MgB3N3Se (space group No. 147)
functional: HSE
theoretical E_gap: 3.67 eV

Sc-Pd-Al compound ScPd2Al (space group No. 62)
functional: r²SCAN
theoretical E_gap: 0.00 eV

Si3PCl (space group No. 31)
functional: HSE
theoretical E_gap: 1.63 eV

rhodium vanadium sulfide RhVS3 (space group No. 156)
functional: r2SCAN+rVV10
theoretical E_gap: 0.00 eV

Ti-Mo-Al compound TiMoAl2 (space group No. 11)
functional: r²SCAN
theoretical E_gap: 0.00 eV

HgZnF4 (space group I41/a)
functional: HSE
theoretical E_gap: 4.02 eV

HfPtTeSe6 (space group No. 156)
functional: r²SCAN
theoretical E_gap: 0.37 eV

Ca-Sn compound Ca2Sn (space group No. 189)
functional: r²SCAN
theoretical E_gap: 0.20 eV
observed: Ca2Sn (Pnma): band gap 0.9 eV (298 K, from conductivity slope or optical absorption edge, not stated which)

Co-Au compound Co3Au (space group No. 147)
functional: r²SCAN
theoretical E_gap: 0.00 eV

TiGeSb2S6 (space group No. 182)
functional: HSE
theoretical E_gap: 0.63 eV

HgBrF2 (space group No. 164)
functional: HSE
theoretical E_gap: 0.00 eV

Cd5MnO11H7F2 (space group No. 156)
functional: GW (G0W0 from HSE06)
theoretical E_gap: 4.91 eV

BaS3O9 (space group No. 13)
functional: HSE
theoretical E_gap: 4.57 eV

Y2Sc3Ni3 (space group C2/m)
functional: r²SCAN
theoretical E_gap: 0.00 eV

Os4CrSc3Hg6Ba2O24 (space group No. 148)
functional: r2SCAN+rVV10
theoretical E_gap: 0.27 eV

copper zirconium oxide Cu2ZrO3 (space group No. 2)
functional: r²SCAN
theoretical E_gap: 0.00 eV

Ba3Sb2O8 (space group No. 166)
functional: HSE
theoretical E_gap: 4.72 eV

ScAlP (space group Cmme)
functional: r2SCAN+rVV10
theoretical E_gap: 0.00 eV

manganese iron aluminum boride MnFe3AlB4 (space group No. 105)
functional: r²SCAN
theoretical E_gap: 0.00 eV

lithium calcium manganese phosphide LiCa2Mn2P3 (space group No. 194)
functional: HSE
theoretical E_gap: 1.11 eV

TlOsO3 (space group R-3)
functional: HSE
theoretical E_gap: 1.97 eV

strontium zinc oxide Sr3Zn2O5 (space group No. 5)
functional: r²SCAN
theoretical E_gap: 2.39 eV

zirconium tin oxide Zr2SnO5 (space group No. 63)
functional: r2SCAN+rVV10
theoretical E_gap: 1.58 eV

MgNiGe3As4 (space group P3m1), no spin
functional: r2SCAN+rVV10
theoretical E_gap: 0.00 eV

titanium vanadium iron carbide Ti3VFe2C (space group No. 227)
functional: r²SCAN
theoretical E_gap: 0.00 eV

Cs2Ag(BF4)F2 (space group P4/nbm)
functional: HSEsol
theoretical E_gap: 3.13 eV

strontium iron gold sulfide Sr2FeAuS4 (space group No. 26)
functional: r²SCAN
theoretical E_gap: 1.22 eV

manganese niobium oxide MnNbO4 (space group No. 109)
functional: r2SCAN+U
theoretical E_gap: 1.41 eV

scandium germanide Sc3Ge2 (space group No. 67)
functional: r²SCAN
theoretical E_gap: 0.00 eV

platinum germanide PtGe3 (space group No. 221)
functional: r²SCAN
theoretical E_gap: 0.00 eV

WAsBr (space group Pnma)
functional: GGA-PBEsol
theoretical E_gap: 0.00 eV

rhodium zirconium sulfide Rh2ZrS5 (space group No. 2)
functional: r2SCAN+rVV10
theoretical E_gap: 0.09 eV